DFT results

r2SCAN predicts that Ag2MnSnS4 (I-42m) has a ΔE to next VB (same spin) of 0.00 eV.

r2SCAN+U+rVV10 predicts that MnHgCs2Br6 (No. 225) has a ΔE to next VB (same spin) of 0.65 eV.

r2SCAN predicts that CuGdOSe (No. 129) has a ΔE to next VB (same spin) of 0.00 eV.

r2SCAN predicts that PuScRa2O6 (No. 225) has a ΔE to next VB (same spin) of 0.01 eV.

r2SCAN+U+rVV10 predicts that Rb2WSCl5 (I4mm) has a ΔE to next VB (same spin) of 0.26 eV.

r2SCAN gives Ba3LuRu2O9 (P63/mmc) a ΔE to next VB (same spin) of 0.11 eV.

r2SCAN gives olivine iron thiosilicate a ΔE to next VB (same spin) of 0.00 eV.

r2SCAN+rVV10 predicts that C3H4Cl2CuN2S (P21/c) has a ΔE to next VB (same spin) of 0.00 eV.

r2SCAN predicts that Al3CuLi4O8 (No. 166) has a ΔE to next VB (same spin) of 0.39 eV.

r2SCAN predicts that NpSc2MnO8 (No. 65) has a ΔE to next VB (same spin) of 0.04 eV.

r2SCAN+U gives UEuO3 (No. 62) a ΔE to next VB (same spin) of 0.00 eV.

r2SCAN+U gives V4HgCl8 (No. 12) a ΔE to next VB (same spin) of 0.30 eV.

r2SCAN gives EuB5O7F3 (No. 36) a ΔE to next VB (same spin) of 0.00 eV.

r2SCAN+rVV10 predicts that NpCu2Rb2Te4 (No. 12) has a ΔE to next VB (same spin) of 0.27 eV.

r2SCAN+rVV10 gives PuScRb2Te4 (No. 10) a ΔE to next VB (same spin) of 0.18 eV.

r2SCAN gives Yb3AgO6 (P-1) a ΔE to next VB (same spin) of 0.00 eV.

r2SCAN+U predicts that TiCr3Na3O8 (No. 166) has a ΔE to next VB (same spin) of 0.11 eV.

r2SCAN+U+rVV10 gives MnRbI2Cl (No. 123) a ΔE to next VB (same spin) of 0.24 eV.

r2SCAN+U gives U3SrBa4O12 (No. 5) a ΔE to next VB (same spin) of 0.33 eV and an energy distance to the opposite-spin VBM of 2.60 eV.

r2SCAN+U predicts that NiMn3Sn2P6O24 (No. 1) has a ΔE to next VB (same spin) of 0.06 eV.

r2SCAN gives Fe2BaS3 (No. 6) a ΔE to next VB (same spin) of 0.00 eV.

r2SCAN predicts that GdScO2 (R-3m) has a ΔE to next VB (same spin) of 0.37 eV.

r2SCAN predicts that Na2AgTcF8 (Cmmm) has a ΔE to next VB (same spin) of 0.00 eV.

r2SCAN+U gives manganese tris(metaphosphate) (No. 2) a ΔE to next VB (same spin) of 0.06 eV.

r2SCAN+U gives LiVO(PO4) (P-1) a ΔE to next VB (same spin) of 0.04 eV.

r2SCAN+U predicts that CaYV2O6 (P21) has a ΔE to next VB (same spin) of 0.06 eV.

r2SCAN predicts that OsCuBaO6 (No. 5) has a ΔE to next VB (same spin) of 0.44 eV.

r2SCAN+rVV10 predicts that PuNa2Br5 (No. 63) has a ΔE to next VB (same spin) of 0.00 eV and an energy distance to the opposite-spin VBM of 1.39 eV.

r2SCAN+U gives VCrO3 (No. 161) a ΔE to next VB (same spin) of 0.00 eV.

r2SCAN+U gives LiCeSnCl6 (P-31c) a ΔE to next VB (same spin) of 0.00 eV and an energy distance to the opposite-spin VBM of 0.68 eV.

r2SCAN+U gives Sc2NiGeO6 (No. 146) a ΔE to next VB (same spin) of 0.00 eV.

r2SCAN gives RuCrTlO6 (No. 149) a ΔE to next VB (same spin) of 0.12 eV.